Computed values

Task: estimate the TPSS result for rhombohedral TaW2N3 (R32, rhombohedral) (+3% biaxial strain parallel to (0001), zero out-of-plane strain).
Answer: density of electronic states g(E) within roughly 0.2 eV on either side of the Fermi level 0.508 states/eV per atom